First-principles data

Compound  Symmetry  Case  Method  Remark  Result
Y₂VAu₃  R-3m, no. 166  -  r²SCAN  -  N(E) within ~0.2 eV of E_F 0.849 states/eV per atom; spin polarization P close to the Fermi level 4.97 %; largest local spin magnetic moment μ_spin 2.787 Bohr magnetons
BaSrCaB₂O₆  Cm, no. 8  -  HSE06  -  calculated bandgap 5.62 eV
La2PdCuZn4  Amm2  -  PBEsol  -  Θ_D (elastic) 243.0 K
AgTl₂AsTe₂  I-4m2, no. 119  -  HSE12s  -  N(E) within ~0.2 eV of E_F 0.033 states/eV per atom
TaNbSi₂As₂  P4mm, no. 99  -  r²SCAN  -  formation enthalpy -0.60 eV atom⁻¹
Fe₃Ga  Immm, no. 71  -  r²SCAN  -  net spin moment 1.92 μB/atom
LiLa₂AuO₂Te₂  P-4m2, no. 115  (001) plane strained biaxially by +0.75%  HISS  -  calculated bandgap 2.38 eV
KYSSe  R3m, no. 160  -  PET-OMAD-S+D3(BJ) (machine-learned potential)  -  average volume per atom 25.3 Å³ per atom
Pt3Se2  R32  -  BLYP  doubtful: it includes the strain energy of another functional's geometry  formation enthalpy 0.00 eV atom⁻¹
Ba₃SrCa₂S₆  Cm, no. 8  -  HLE17  -  calculated lowest direct band-gap energy E_dir 3.289 eV
Mg₅ZnO₆  R32, no. 155  (0001) plane strained biaxially by -0.5%  mBJ  -  calculated bandgap 4.86 eV
In₄PAsSb₂  R3m, no. 160  pressurized to 1.5 GPa  LDA  -  average volume per atom 29.1 Å³ per atom
K3H2Cl  P-3m1  -  PBEsol  doubtful  hole effective mass (harmonic mean over directions) 5.124 m_e
RhCu  P4/mmm  -  HSE06  -  net spin moment 0.62 μB/atom
Ga₅P₄Sb  R3m, no. 160  pressurized to 6 GPa  r²SCAN  -  ΔV/V -6.456 %
D022 NbGa₃  -  +0.8% strain applied along the [001] axis  PBEsol+DMFT  -  largest long-lived d-shell local moment in the paramagnetic state 0.089 Bohr magnetons; largest instantaneous d-shell magnetic moment 1.713 Bohr magnetons; quasiparticle mass enhancement 1.086
Zr3TiS8  R-3m  -  r²SCAN+D3(BJ)  -  calculated lowest direct band-gap energy E_dir 0.801 eV
Mo₂Ti₃Mn  R-3m, no. 166  -  PBEsol  -  K_0 181 GPa
MgSn₅  R32, no. 155  -  PBEsol  -  phonon contribution to the basal-plane electrical resistivity at 300 K 25.70 μΩ-cm; phonon contribution to the c-axis resistivity at 300 K 31.60 μΩ-cm; total EPC strength λ 1.402; conduction-electron mean free path at 300 K 3.659 nm
InGaSSe  P3m1, no. 156  (0001) plane strained biaxially by +0.75%  r²SCAN+D3(BJ)  -  average volume per atom 25.6 Å³ per atom
Zn2Ga3AlO8  R-3m  -1.5% biaxial strain in the (0001) plane  WC  -  calculated lowest direct band-gap energy E_dir 3.195 eV
Cd₂MgZnS₂Se₂  Pm, no. 6  -  LDA  -  calculated bandgap 1.03 eV
Ba₃Hf₂PbO₉  P-3m1, no. 164  -  TM  -  calculated lowest direct band-gap energy E_dir 3.466 eV
ScGaAl₂N₄  Cmmm, no. 65  -  TM  -  formation enthalpy -1.11 eV atom⁻¹
BaSr2La4O9  R3  -  r²SCAN  -  density 5.548 g/cm^3; mean NN distance 2.368 angstrom; length of lattice vector a 6.253 angstrom; lattice constant c 26.84 angstrom; mean separation ⟨d⟩ between barium and its 3 closest neighbors 2.575 angstrom; mean separation ⟨d⟩ between strontium and its 3 closest neighbors 2.508 angstrom
TaMoS₃Te  P3m1, no. 156  -  r²SCAN+D3(BJ)  without LO-TO splitting  highest Γ-point phonon frequency 444 cm⁻¹
AgBTe2  I-42d  -  SevenNet-l3i5 (machine-learned potential)  -  elastic tensor component C44 19.00 GPa; largest normal-mode wavenumber at the simulation cell's Brillouin-zone center 397.0 cm⁻¹; VRH Poisson's ratio 0.331; v_L (polycrystal) 3.161 km/s; speed of sound (shear waves, polycrystal) 1.588 km/s; Θ_D (elastic) 180.7 K
Ti₂ZrAl₆  P6/mmm, no. 191  -  r²SCAN  -  N(E) within ~0.2 eV of E_F 0.665 states/eV per atom
MgHf2Rh  P4mm  at 6 GPa  HISS  -  calculated bandgap 0.00 eV
MgRh₅  R32, no. 155  (0001) plane strained biaxially by +1.2%  PET-OMat-S (machine-learned potential)  -  energy difference ΔE with respect to the unstrained lattice 4.501 meV/atom; average of the two in-plane principal stresses (tension taken as positive) 4.080 GPa
Ba₃Ti₂O₇  Fmm2, no. 42  uniaxially strained by -2.25% along [010], zero transverse strain  PBEsol  -  calculated lowest direct band-gap energy E_dir 2.283 eV
Ba₄H₄IBr₃  I4mm, no. 107  -  PBEsol  -  Θ_D (elastic) 204.6 K